Compound	Symmetry	System	Functional	Result
LiNaSO	P3m1, #156	under an applied pressure of 5 GPa	PBEsol+D3(BJ)	volume 14.0 Å³ per atom
CuLaOS	P4/nmm, #129	uniaxial strain ∥ [110]: +3%	PBEsol	energy relative to the unstrained cell 5.126 meV/atom; uniaxial stress, positive in tension 3.388 GPa